Computed values

With r2SCAN, we obtain for NbMoSi4 in C2/m, no. 12 a density of states within about 0.2 eV of the Fermi level of 0.266 states/eV per atom, a Drude plasma energy (mean over directions) of 4.044 eV and a resistivity times mean free path, ρλ (mean over directions) of 17.80 10⁻¹⁶ Ω m².

With HSE06, we obtain for NbZnPt2 in P4/mmm, no. 123 a density of states within about 0.2 eV of the Fermi level of 0.424 states/eV per atom and a mean Fermi velocity of 4.813 10⁵ m/s.

With r2SCAN+SOC, we obtain for La2Ag2SiAl in P3m1, no. 156 a density of states within about 0.2 eV of the Fermi level of 0.672 states/eV per atom.

With r2SCAN, we obtain for YbNi4Cd in F-43m, no. 216 (biaxial ε_∥ = -1%, (111) plane) a density of states within about 0.2 eV of the Fermi level of 2.658 states/eV per atom, an energy relative to the unstrained cell of 2.354 meV/atom and a mean in-plane stress, positive in tension of -2.819 GPa.

With r2SCAN, we obtain for TaSi in P-6m2, no. 187 (same cell size and shape as TaAs) a density of states within about 0.2 eV of the Fermi level of 1.040 states/eV per atom and a mean Fermi velocity of 2.917 10⁵ m/s.

With PBEsol, we obtain for Fe2CrCSn in P4/mmm, no. 123 (+3% uniaxial deformation along [001]) a density of states within about 0.2 eV of the Fermi level of 0.949 states/eV per atom, a spin polarisation near the Fermi level of -15.59 %, a largest spin moment on one atom of 1.121 μB, an energy relative to the unstrained cell of 12.32 meV/atom and a uniaxial stress, positive in tension of 11.28 GPa.

Calculations on SiGe4C in P3m1, no. 156 (at a pressure of 6 GPa) with vdW-DF3-opt2 yield a density of states within about 0.2 eV of the Fermi level of 0.097 states/eV per atom.

Calculations on Cd2Fe3Si in R-3m with HISS yield a density of states within about 0.2 eV of the Fermi level of 0.213 states/eV per atom, a spin polarisation near the Fermi level of -23.16 % and a largest spin moment on one atom of 3.004 μB.

Calculations on ZrWC in P-62m, no. 189 with rev-vdW-DF2 yield a density of states within about 0.2 eV of the Fermi level of 0.734 states/eV per atom.

With HSE06, we obtain for A15 Nb3Si in Pm-3n, no. 223 a density of states within about 0.2 eV of the Fermi level of 1.072 states/eV per atom.

With r2SCAN, we obtain for LaCa4Mg in P4/mmm (on the lattice of SrCa4Mg) a density of states within about 0.2 eV of the Fermi level of 1.512 states/eV per atom, a Drude plasma energy (mean over directions) of 2.978 eV, a Drude plasma energy (in the basal plane) of 3.401 eV, a Drude plasma energy (along c) of 1.866 eV, a resistivity times mean free path, ρλ (mean over directions) of 20.72 10⁻¹⁶ Ω m² and a resistivity times mean free path, ρλ (in the basal plane) of 16.34 10⁻¹⁶ Ω m².

With MS0, we obtain for HfNiCuIn in F-43m, no. 216 (biaxial ε_∥ = -1%, (001) plane) a density of states within about 0.2 eV of the Fermi level of 0.398 states/eV per atom, a mean Fermi velocity of 4.641 10⁵ m/s, an energy relative to the unstrained cell of 1.230 meV/atom and a mean in-plane stress, positive in tension of -1.348 GPa.

Calculations on YCu4Ga in Cmmm, no. 65 with r2SCAN+SOC yield a density of states within about 0.2 eV of the Fermi level of 0.445 states/eV per atom.

With r2SCAN, we obtain for V5Fe in P4/mmm, no. 123 a density of states within about 0.2 eV of the Fermi level of 0.934 states/eV per atom.

With LDA, we obtain for Ba2Cd2As2O in I4/mmm, no. 139 a density of states within about 0.2 eV of the Fermi level of 0.158 states/eV per atom.

Calculations on TaFeRh2 in P4/mmm, no. 123 (same cell size and shape as TaRuRh2) with LDA yield a density of states within about 0.2 eV of the Fermi level of 0.961 states/eV per atom, a mean Fermi velocity of 3.429 10⁵ m/s, a spin polarisation near the Fermi level of -10.49 % and a largest spin moment on one atom of 1.583 μB.

Calculations on Hf2SSeTe2 in P3m1 with rMS-RPBEl yield a density of states within about 0.2 eV of the Fermi level of 0.155 states/eV per atom.

With PBEsol+SOC, we obtain for WTi5 in R32, no. 155 a density of states within about 0.2 eV of the Fermi level of 1.348 states/eV per atom.

Calculations on NaAuZn2Sn in I4mm, no. 107 (same cell size and shape as SrAuZn2Sn) with AM05 yield a density of states within about 0.2 eV of the Fermi level of 0.387 states/eV per atom.

With optB88-vdW, we obtain for Ag2Te2Se in C2/m, no. 12 a density of states within about 0.2 eV of the Fermi level of 0.609 states/eV per atom, a shear modulus (Hill average) of 6.81 GPa, a Young's modulus (Hill average) of 19.56 GPa, a Poisson's ratio (Hill average) of 0.436, a longitudinal speed of sound in a polycrystal of 3.008 km/s and a transverse speed of sound in a polycrystal of 1.016 km/s.

Calculations on LaAl2Ge2 in P-3m1, no. 164 with mTASK yield a density of states within about 0.2 eV of the Fermi level of 0.301 states/eV per atom.

Calculations on WOF3 in Cmcm (+0.8% biaxial strain in the (100) plane) with r2SCAN+rVV10 yield a density of states within about 0.2 eV of the Fermi level of 0.756 states/eV per atom, an energy relative to the unstrained cell of 2.149 meV/atom and a mean in-plane stress, positive in tension of 3.485 GPa.

With HLE17, we obtain for LuAlSi in Cmcm, no. 63 a density of states within about 0.2 eV of the Fermi level of 0.245 states/eV per atom.

Calculations on AlLa2 in P4/mmm, no. 123 (same cell size and shape as MgLa2) with LDA (VWN) yield a density of states within about 0.2 eV of the Fermi level of 1.302 states/eV per atom.